Simulation summary

SCAN gives a neutral Cd vacancy in CsMg3CdAs3 (Pmm2) (32-atom cell, from the pure elements) (remark: doubtful: it includes the strain energy of another functional's geometry) a formation energy of 2.23 eV.

DFT-r2SCAN gives Pt12Ni3Cu (P4/mmm) (remark: doubtful: it includes the strain energy of another functional's geometry) a formation energy of -0.09 eV per atom.